DFT results

A surface Ru atom (bonded to 2 H and 9 Ru, and to O of the adsorbate; 0.1 Å above the adsorbate-free surface's top heavy atom; one of 3 alike) beside reacted O3 (split into H2O2 (with H2 from the slab, on Ru) and O (on Ru)) on (0001) surface of ruthenium with every fcc hollow occupied by one hydrogen atom (surface coverage 0.99 nm⁻²) was studied in r2SCAN on r2SCAN+rVV10 geometries (remark: other products may be lower), where its Bader charge of Ru (ground state) equals 0.34 e, its Bader charge of Ru (with the core hole, counting its charge) equals 0.01 e and its range of the initial-state Ru 3d5/2 shifts over the like atoms (highest less lowest) equals 0.19 eV.